Simulation summary

the reaction AlH(CH3)* → AlH* + CH3* on RuAl(110)
functional: non-spin-polarized r2SCAN+rVV10//rev-vdW-DF2
remark: the same calculation in rev-vdW-DF2 missed its lab check; these minima needn't be the lowest
forward activation energy from the local minimum immediately preceding the transition state: 1.558 eV
reverse Ea from the product-side minimum next to the TS: 0.959 eV